| formula | space group | system | method | result |
|---|---|---|---|---|
| Ba4 O3 | R3̄m, #166 | - | r2SCAN | formation energy -2.3 eV/atom |
| cubic double perovskite Ba₂ZnWO₆ | - | - | HSE06 with spin-orbit coupling where it matters, at 300 K | HSE06 electron DOS mass 3.50 m_e |
| Si4 Ti5 | P4₁2₁2, #92 | (101) face | r2SCAN | WF 4.6 eV |
| Ag2 Cd1 S3 Se1 Si1 | Cm, #8 | - | evGW0 from r²SCAN | smallest direct gap from eigenvalue self-consistent GW0 2.29 eV |